crystal	symmetry	case	functional	energy relative to the unstrained cell [meV/atom]	mean in-plane stress, positive in tension [GPa]
Na2PbI4 (sodium lead iodide)	Cmmm	+2.4% biaxial (001) strain at constant perpendicular cell length	DFT-PBEsol	3.064	0.506